Computed values

Calculations on CsNaS (space group P4/nmm) with HSE06+BSE yield a n_BSE(589 nm) of 2.258.